First-principles data

Si (Fd-3m), tungsten interstitial at the Lomer edge dislocation, Burgers vector 1/2⟨110⟩, line along ⟨110⟩, glide plane (001), core structure: 5/7 ring, one defect per 15.4 Å of line / HSE06 on r2SCAN geometries (remark: the same calculation in r2SCAN missed its lab check; the crystal between the cell's cores is strongly sheared) / dislocation binding energy for a Fermi level 0.23 eV above the valence band maximum, positive if attractive: 1.06 eV / dislocation binding energy for a Fermi level 0.93 eV above the valence band maximum, positive if attractive: 1.20 eV
SiC (P6$_3$mc), C-site N at the C-core 90° partial (Shockley type, basal plane), 4H polytype, Burgers vector 1/3⟨1-100⟩, line along ⟨11-20⟩, glide plane (0001), core structure: glide set, with the double-period reconstruction, one defect per 12.3 Å of line / HSE06 on r2SCAN geometries (remark: the same calculation in r2SCAN missed its lab check in Si) / dislocation binding energy of the defect with charge +1, positive if attractive: 0.55 eV